Sc3Cu3SiGe2 (space group P31m, trigonal) / mBEEF / density of states within about 0.4 eV of the Fermi level 0.208 states/eV per atom